DFT results

formula	symmetry	system	functional	remark	effective mass of electrons [m_e]	expt.
cubic CdS	F-43m, No. 216	at 2 GPa	DFT (r2SCAN)	-	0.15	CdS (wurtzite, zincblende) at ambient pressure: electron mass = 0.21 m_e (300 K)
ordered Sn₀.₅Ge₀.₅Sb₂S₄	Cm, No. 8	keeping the SnGeSb₄Se₈ lattice	DFT-PBEsol	-	0.30	-
Ba2TiPbO6	Amm2	+3% biaxial strain in the (001) plane	DFT (r2SCAN)	-	0.44	-
Cd₄SbB₃O₁₀	Cm, No. 8	-3% (010) biaxial strain, out-of-plane dimension fixed	DFT-PBE	-	1.05	-
ordered WS₁.₇₅Se₀.₂₅	P3m1, No. 156	-3% axial strain along [11-20] at fixed cross-section	optB88-vdW	doubtful	0.55	-
ordered Na₀.₅Li₀.₅SbF₆	R-3m, No. 166	under biaxial strain of -0.8% in the (10-10) plane	RPBE	-	1.15	-
SnSi₅	P3m1, No. 156	-	DFT-PBE	doubtful: the gap is so narrow that the bands may be inverted	0.29	-
t-ZrO₂	-	under +1.5% shear between [001] and [100]	DFT (r2SCAN)	-	0.85	-
AlGa₅P₂As₄	R3, No. 146	at 4 GPa	PBEsol+D3	-	0.15	-
AlCsSeTe	Fmmm, No. 69	-	DFT-PBEsol	-	0.40	-
ordered MoS₀.₅SeTe₀.₅	P3m1, No. 156	under biaxial strain of +0.75% in the (0001) plane	DFT (LDA)	doubtful: the gap is so narrow that the bands may be inverted	0.59	-
ordered Ga₀.₅Al₀.₅N	R3m, No. 160	under biaxial strain of +3% in the (0001) plane	DFT (LDA)	-	0.22	-